Computed values

[transition-state theory on optB88-vdW//r²SCAN+rVV10] clean C54-TiSi2(001) surface, tricarbonyl(2,3-dimethylbutadiene)ruthenium adsorbed, 1.57 nm² of surface per supercell (remark: not checked against measurements; the slab has a lower form): Arrhenius activation energy of molecular desorption (250 °C) = 2.84 eV, log10 of the rate constant of molecular desorption in s⁻¹ (150 °C) = -12.2, log10 of the rate constant of molecular desorption in s⁻¹ (250 °C) = -5.7, log10 of the rate constant of molecular desorption in s⁻¹ (350 °C) = -1.3, log10 of the rate constant of molecular desorption in s⁻¹ (450 °C) = 1.8
[r²SCAN+rVV10] (001)-oriented polar orthorhombic Hf0.5Zr0.5O2 (space group Pca2_1) between short-circuited oxygen-terminated RuO2(100) electrodes, 8 cation planes thick, ordered alloy, rutile RuO2 strained to fit the film, abrupt single-domain model, polarization counted from cubic fluorite, polarized from bottom to top, with one O vacancy in the outermost layer at the bottom interface, one per 79 Å², neutral cell, planes counted from the interface that the polarization points away from (remark: not checked against measurements; the film became distorted at an interface): density of states at the Fermi level in cation plane 7 = 0.0025 per eV per cation, density of states at the Fermi level in cation plane 8 = 0.050 per eV per cation
[ωB97X-D3(BJ)] formation of WCl5 and HCl from WCl6 and a free H atom via gas-phase abstraction: Hirshfeld charge on the W in the first product = 0.51 e, H-Cl distance (new bond in the second product) = 1.28 Å, H-Cl Mayer bond order (new bond in the second product) = 0.99
[HSE06 + Boltzmann transport with a constant mean free path] LaOs2 [P63/mmc, no. 194], r2SCAN-optimized geometry (remark: the same calculation in r2SCAN missed its lab check; a component's sign depends on the scattering that is assumed): ordinary weak-field Hall coefficient at 295 K (negative if electron-like) (field along a) = -0.395 ×10⁻¹⁰ m³/C, ordinary weak-field Hall coefficient at 295 K (negative if electron-like) (field along c) = -0.728 ×10⁻¹⁰ m³/C, ordinary weak-field Hall coefficient at 295 K (negative if electron-like) (averaged over directions) = -0.506 ×10⁻¹⁰ m³/C
[DFT-HSE06] a Ge dangling bond (backed by three Ge) near the interface of GeO2 on Ge(001), 0.8 Å into the Ge from interface 1 (remark: one site in one model; this method missed its lab check): isotropic Ge-73 hyperfine coupling of the atom with the most spin (charge state 0) = -139.7 MHz
[r²SCAN-D4//ωB97X-D3(BJ)] gas-phase ion-pair formation e⁻ + pyrrolidine → C4H8N⁺ (SMILES [CH]1CCCN1) + H⁻ + e⁻ (remark: not checked against measurements): thermochemical threshold energy at 0 K = 8.30 eV
[PBE0-D3(BJ)] gas-phase reaction OsCp2 + H2O → OsCp(OH) + CpH (remark: not checked against measurements; the saddle lies below the separated products; the barrier from the reactants' complex may be much higher): activation enthalpy at 298 K (one step, from separated reactants) = 207.5 kJ/mol, activation entropy at 298 K and 1 bar (one step, from separated reactants) = -130 J/(mol K)
[detailed balance with unit sticking on r²SCAN+rVV10//rev-vdW-DF2] CH3Br adsorbate on Mo3Si(110), Si-terminated (remark: the same calculation in rev-vdW-DF2 missed its lab check on binding energies): log10 of the desorption rate constant in s⁻¹ (200 °C) = 9.0, log10 of the desorption rate constant in s⁻¹ (300 °C) = 10.0, log10 of the desorption rate constant in s⁻¹ (400 °C) = 10.7
[B2GP-PLYP-D3(BJ)//ωB97X-D3(BJ)] gas-phase dissociative electron attachment e⁻ + SnCl3(OiPr) → SnCl2(OiPr)⁻ + Cl (remark: not checked against measurements): thermochemical threshold energy at 0 K = -0.31 eV
[scalar-relativistic Hartree-Fock] isolated neutral F–I atom pair, head-on impact, CM-frame energies, lowest electronic state obtained (remark: not checked against measurements): distance of closest approach (at 1 eV) = 1.591 Å, distance of closest approach (at 3 eV) = 1.505 Å, distance of closest approach (at 10 eV) = 1.354 Å, distance of closest approach (at 30 eV) = 1.175 Å, distance of closest approach (at 100 eV) = 0.951 Å, distance of closest approach (at 300 eV) = 0.720 Å
[rev-vdW-DF2] Co-for-N substitution in a suspended h-BN monolayer (remark: such values missed their lab check): transition level above valence band (+1/0) = -0.03 eV, transition level relative to the vacuum level (+1/0) = -6.00 eV, transition level above valence band (0/-1) = 4.02 eV, transition level relative to the vacuum level (0/-1) = -1.96 eV
[transition-state theory on rev-vdW-DF2//r²SCAN+rVV10] NH2/NH-terminated amorphous Si3N4 (4.3 NH2/nm², 4.3 NH/nm²), reaction N-H* + MoO2Cl2 → N-MoO2Cl* + HCl at a full inhibitor layer of 2,2,6,6-tetramethyl-3,5-heptanedione (enol) (bound by Hthd + NH2* → C11H19O2* + NH3; 1.7 per nm²), at a gas pressure of 10 Pa, in a 1.16 nm² simulation cell (remark: not checked against measurements; from a constrained structure, not a true saddle; its edge-sharing tetrahedra may be unusually reactive; one patch of a glass that a learned potential made; the slab has a lower form; with estimated vibrations): Arrhenius activation energy of the reaction from the adsorbed state (400 °C) = 1.74 eV, log10 of the rate constant of the reaction from the adsorbed state in s⁻¹ (400 °C) = -0.7, log10 of the reaction probability per collision (400 °C) = -15.5
[RPBE ΔSCF on r²SCAN+rVV10 geometries] adsorbate-free Co (0001) facet, Mo atom (bonded to 5 Cl, and to 4 Co of the surface) of intact adsorbed MoCl5, areal coverage of 1.19 per square nanometer (remark: its lab check passed, but had no case like this; its calibration, in a metal, may not carry over; at best metastable, as a reacted form is lower; about the mean of a spin-split line; may include a change of magnetic state; less sure for a transition metal in a compound): core-level Mo 3d5/2 binding energy (from the Fermi level, calibrated to one measured line) = 228.31 eV
[harmonic transition-state theory on RPBE//rev-vdW-DF2] reaction Si2H6* → 2 SiH3* on Mo/Si-terminated tetragonal MoSi2(110) (remark: it probably has a faster way to split): log10 of the backward rate constant in s⁻¹ (300 °C, per site at unit coverages) = 8.8, log10 of the reaction probability per collision from the gas (300 °C) = 0.0
[a mean-field microkinetic model on optB88-vdW//rev-vdW-DF2 (worse than guessing on published processes)] thermally driven ALD of iridium on the (211) face of Ir from successive pulses of Ir(C5H7O2)(CO)2, O2 and H2, doses: 10 Pa for 2 s then 100 Pa for 10 s then 100 Pa for 10 s, with 5 s purges, acac: acetylacetonate (remark: this model missed its lab check; every site acts as a step edge in the model; the precursor already loosens a ligand as it lands; the model has no sink for the precursor's carbon, so any that stays limits growth; self-limited growth): net Ir growth per cycle (200 °C) = 3.2 atoms/nm²
[r²SCAN with semicore states] amorphous InGaZnO4 (cooled at 3 K/ps), Zn atom (bonded to 4 O at 1.94 to 1.97 Å), defect-free, quenched sample 2 (remark: such values missed their lab check; a learned potential made the glass): quadrupole coupling C_Q of ⁶⁷Zn = -14.1 MHz
[LDA + Kubo-Greenwood on PBEsol geometries] tungsten disilicide [I4/mmm, no. 139], randomly distributed C_Si substitutional defects, 18% of Si sites, equivalent to 12.2 per 100 total lattice sites, no thermal vibrations, isotropic average (remark: not checked against measurements; the host has few or slow carriers, so it may be off severalfold; the lattice partly rebuilt itself on relaxing; a cell changed shape, which a film might not allow; some light atoms bonded to each other): residual resistivity = 164 μΩ cm, residual resistivity per defect concentration = 13 μΩ cm per % of sites
[B2GP-PLYP-D3(BJ)//ωB97X-D3(BJ)] reaction As(NH2)3(g) + e⁻ → As(NH2)2⁻(g) + NH2(g) (remark: not checked against measurements): thermochemical threshold energy at 0 K = 2.39 eV
[r²SCAN+rVV10] (101) surface of α-cristobalite SiO2 with a single-silanol density of 4.9 nm⁻², etch step (*O)HfF3 + HF(g) → *OH + HfF4(g) (HF breaking the last Hf-O back bond; once the site has reacted with 2 HF; Hf in place of the reacting Si atom; the site also has a dative bond to *OH), simulation box with 1.63 nm² in-plane area (remark: not checked against measurements; the reference surface relaxed to a lower form): adsorption energy before reaction (negative if bound) = -0.75 eV, reaction energy (from the separated reactants to the separated products) = 0.96 eV, reaction energy (from the separated reactants to the separated products, at the best site found) = 0.84 eV, reaction energy (from the separated reactants to the adsorbed products, before desorption) = -0.76 eV, desorption energy of the gaseous product = 1.72 eV
[PBEsol ΔSCF on r²SCAN+rVV10 geometries] adsorbate-free Ru (0001) facet, surface Ru atom (bonded to 9 Ru, and to Si of the adsorbate; level with the adsorbate-free surface's top heavy atom) beside the adsorbed product of the step SiH3(NiPr2) → SiH3* + NiPr2*, areal coverage of 0.99 per square nanometer (remark: its lab check passed, but had no case like this; the product may have lower forms): core-level Ru 3d5/2 binding energy (from the Fermi level, calibrated to one measured line) = 279.61 eV, core-level Ru 3d5/2 binding-energy shift (relative to the substrate's own line) = -0.38 eV
[HSE06//r²SCAN+rVV10] rearranged form of amorphous HfO2 with F, after adsorbing 0.8 HF per nm², removal of one surface atom as HfF4(g), 1.20 nm² cell (remark: not checked against measurements; an upper bound; one patch of a glass that a learned potential made): removal energy (at the easiest site found, with any ligands taken from the surface) = 3.76 eV
[r²SCAN+rVV10] bare Cu(111), C atom (bonded to H and 2 C; one of 4 alike) of intact adsorbed MgCp2, coverage 1.14 per nm² (remark: partly dissociated, with a bond stretched by over 18%; at best metastable, as a reacted form is lower): bond length C-H = 1.08 Å, shortest bond length C-C = 1.40 Å, longest bond length C-C = 1.42 Å, height above the adsorbate-free surface's top heavy atom = 3.0 Å
[r²SCAN-D4/SMD//B3LYP-D4] the aqueous cleavage of the Zn-O bond of Zn(OH)(H2O)2-OGa(OH)2(H2O) (a cluster model of an oxide of In, Ga, Zn or Sn, such as IGZO or ITO) by H2O2 (keeping its O-O bond), 3 further explicit waters, etchant at 1 mol/L, a path on which the metal first binds the new group (remark: this method missed its lab check; the metal has fewer neighbors than in many solids, so may react far more easily than its film; the metal may hold too few waters; ωB97M-V's barriers on metals are below measured ones; forms with a further bridge, which can be much lower, were left out): Gibbs energy barrier at 25 °C (largest rise from the reactants or any minimum reached first) = 16.1 kJ/mol, log10 of the Eyring rate per bond in s⁻¹ (25 °C, 1 mol/L of etchant) = 10.0
[one-shot HSE06 on r²SCAN+rVV10 orbitals and geometries] self-standing TiO2(100) film of 6 cationic layers derived from the bulk brookite structure, top and bottom surfaces each with 1 HF added per 28 Å², Miller indices of the 9.2 × 5.4 × 5.1 Å cell (remark: not checked against measurements; sensitive to the arrangement of H; one-shot gaps come out too wide in this compound; the k-mesh can miss a band edge): electron affinity (mean of both faces) = 4.64 eV, calculated band gap (counting any surface states) = 4.30 eV